Task: estimate the B2GP-PLYP-D3(BJ)//ωB97X-D3(BJ) result for the gas-phase dissociative electron attachment e⁻ + SiH(NMe2)2 → SiH(NMe2) + NMe2⁻ (remark: not checked against measurements).
Answer: thermochemical threshold at 0 K 1.77 eV

Task: estimate the RPBE result for cubic niobium (Nb) (space group Im-3m) (pure shear stress on the (001) plane in the [100] direction) (remark: the same calculation in r2SCAN missed its lab check; the crystal gives way abruptly).
Answer: ideal shear strength (ISS) taken as the first peak in true stress 12.7 GPa

Q: What does transition-state theory on r2SCAN+rVV10 give for the reaction Mo(cht)(CO)3 → C10H7MoO3* + H* (by C-H scission; Mo(cht)(CO)3 = tricarbonyl(cycloheptatriene)molybdenum) at a full inhibitor layer of (dimethylamino)trimethylsilane (bound by SiMe3(NMe2) → SiC5H14N* + ½ H2; 2.0 per nm²), less one molecule per cell, on bare W(110) (1.48 nm² cell, gas at 10 Pa) (remark: not checked against measurements; an unconfirmed saddle; other bonds change too; with estimated vibrations)?
A: The Arrhenius Ea of the reaction from the adsorbed state at 250 °C is 0.62 eV, the log10 of the first-order pre-exponential factor for reaction of the adsorbed species in s⁻¹ at 250 °C is 13.1, the log10 of the surface reaction rate constant relative to the adsorbed state, k in s⁻¹, T = 250 °C is 7.1, the log10 of the reverse rate constant in s⁻¹ at 250 °C is 3.7 and the decadic logarithm of the reaction probability per incident molecule at 250 °C is 0.0.

Task: estimate the DFT-r2SCAN result for a Zn atom (bonded to 4 O; 3.16 Å from the defect) at an O vacancy holding one H (charge +1; as H on metal; the missing O was bonded to 2 Ga and 1 Zn; nearest metals Ga at 1.8 Å, Ga at 2.0 Å, Zn at 2.7 Å, Zn at 2.9 Å and Zn at 3.2 Å) in amorphous InGaZnO4 quenched at 3 K/ps (remark: not checked against measurements; a learned potential made the glass; without the cell's charged background, about 0.2 eV higher per unit of positive charge; with the core hole its sign may differ).
Answer: initial-state contribution to the Zn 1s binding energy shift from the average over Zn atoms in the defect-free film 0.01 eV and initial-state contribution to the Zn 1s binding energy shift, referenced to the same atom with no defect present 0.02 eV

Q: What does PBE0-D3(BJ)//ωB97X-D3(BJ) give for the breakup of a free Sc(OH) molecule into atomic scandium and OH⁻ on electron capture (remark: not checked against measurements)?
A: The thermochemical threshold at 0 K is 3.29 eV.

Task: estimate the r2SCAN-D4//rev-vdW-DF2 result for Cr(C6H6)(CO)3(cr) (molecular crystal, space group P21/m, Z = 2 in the primitive cell) (remark: the same calculation in rev-vdW-DF2 missed its lab check on differences between like compounds; melting and decomposition are ignored; this method overstates metal-organics' vapor pressures, on average over tenfold).
Answer: log10 of the vapor pressure in Pa at 25 °C -1.5, log10 of the vapor pressure in Pa at 50 °C -0.2, log10 of the vapor pressure in Pa at 100 °C 1.9, log10 of the vapor pressure in Pa at 150 °C 3.4 and temperature giving 1 Torr saturation vapor pressure over the solid 381 K

Task: estimate the DFT-r2SCAN result for an Al-for-Hf substitution in orthorhombic ordered Hf0.5Zr0.5O2 (space group Cmmm) (remark: this charge state isn't settled).
Answer: minimum Al–O interatomic distance in charge state +2 1.79 Å, displacement of Al from the lattice site in charge state +2 0.34 Å, minimum Al–O interatomic distance in charge state 0 1.93 Å and displacement of Al from the lattice site in charge state 0 0.07 Å

Q: What does r2SCAN+rVV10//rev-vdW-DF2 give for the decomposition of surface-bound MoO2I2 to surface-bound MoOI2 and oxygen adatom on Mo(110) (remark: this method puts whole depositions too far uphill)?
A: The ΔE_rxn (species adsorbed separately) is -0.24 eV.